Computed values

formula	theory	electron effective mass m* [m0]
α-GaAsO4	LDA	0.45